| crystal | symmetry | case | functional | remark | result |
|---|---|---|---|---|---|
| BaGaSnSb3 | P2_1/m, No. 11 | neutral Sb vacancy defect (next to 3 Sn), 24-site supercell | r²SCAN+SOC | - | density of states N(E) averaged over approximately EF ± 0.4 eV 0.264 states/eV per atom |
| beta-calcium tetraborate | - | Ca-site Sb, site fraction 1/4 | r²SCAN+D3(BJ)-ATM | - | substitution energy E_sub 8.04 eV |
| TiCo3 | P6_3/mmc, No. 194 | (0001) surface, 6.2 Å thin film | PBEsol+SOC | - | surface energy per unit area 2.60 J m⁻² |
| YbHg3 | P6_3/mmc, No. 194 | (10-10) surface, 11.2 Å thin film | DFT (PBEsol) | - | surface energy per unit area 0.64 J m⁻² |
| L21 TiCu2In | - | neutral Cu antisite on the In site, 32-site supercell | DFT (PBEsol) | - | density of states N(E) averaged over approximately EF ± 0.4 eV 0.467 states/eV per atom |
| Li2PtAl | F-43m, No. 216 | (110) surface, 8.5 Å thin film | DFT (r2SCAN) | - | average nearest-neighbor distance 2.527 Å; film thickness (nucleus to nucleus) 6.932 Å; separation of the closest pair of atoms 2.450 Å |
| Sr2AsBr | I41/amd | - | DFT (r2SCAN) | - | mean atomic volume 32.8 A^3/atom |
| WAl12 | Im-3, No. 204 | Al-site Na, site fraction 1/24 | BEEF-vdW | - | substitution energy E_sub 1.82 eV |
| Ge3As2Sb | C2/m | - | r²SCAN+D3(BJ) | - | ΔEf 0.00 eV atom⁻¹ |
| Au2In | Cmc2_1, No. 36 | - | DFT (r2SCAN) | - | calculated energy gap 0.00 eV |
| Co8Si3Ge | Pm, No. 6 | - | DFT (r2SCAN) | - | net magnetic moment μ 0.52 μ_B/atom |
| Cu3VSe2Te2 | Cmm2, No. 35 | neutral Cu antisite on the Te site, 32-site supercell | r²SCAN50 | doubtful: the cells may be in different spin or electronic states, so their differences needn't come from the stated change | calculated largest energy gap near the Fermi level 1.872 eV; calculated electronic gap between occupied and empty levels 1.872 eV |
| Cd5ZnS3Se3 | P3m1 | neutral S-on-Se antisite (site 3 of 3), 36-atom cell | DFT (r2SCAN) | - | avg. 1NN radial relaxation around the defect (+ outward, − inward) -0.086 Å; maximum change in position of a host atom 0.097 Å |
| HfNbWC3 | P3m1, No. 156 | (11-20) surface, 6.3 Å thin film | DFT (PBEsol) | - | density of states N(E) averaged over approximately EF ± 0.2 eV 0.471 states/eV per atom |
| AuAgCuIn | P3m1, No. 156 | - | DFT (r2SCAN) | doubtful | ⟨vF⟩ 8.920 10⁵ m/s |
| ScSbSe | P4/nmm, No. 129 | - | DFT (r2SCAN) | - | mean atomic volume 23.1 A^3/atom |